DFT results

Crystal & Symmetry & System & Theory & Ionisation energy [eV] \\
\hline
Ga$_2$AlN$_3$ (110) & C222$_1$ & slab thickness = 8.5 Å & LDA & 6.0 \\
VO2 & P-1 & (100) surface, 9.2 Å film & r²SCAN & 6.4 \\
Mg$_2$CdZn$_2$Se$_5$ (100) & Imm2 & slab thickness = 8.2 Å & r2SCAN+D3(BJ) & 6.2 \\
Y2SSe2 & Immm & (010) surface, 8.4 Å film & HSE06 & 5.9 \\
HgGa$_4$P$_4$Se (11-20) & R3m & slab thickness = 3.9 Å & PBEsol & 5.7 \\
HgZnTe$_2$ (100) & Pmn2$_1$ & slab thickness = 4.4 Å & r²SCAN & 5.4 \\
stetindite (cerium(IV) silicate) & - & (110)-oriented surface, slab thickness = 4.9 Å & HSEsol & 8.4 \\
Sr2CaI6 & C2/m & sheet, 1 layer & vdW-DF2 & 6.9 \\